Computed values

Crystal	Space group	Method	Result
Cs2SnAs2	Ibam	r²SCAN+rVV10	density 4.52 g/cm³; energy above competing phases -42 meV/atom; cohesive energy 2.83 eV/atom
CuNaNb2S4	R-3m	r²SCAN	net moment 0.0 μB per atom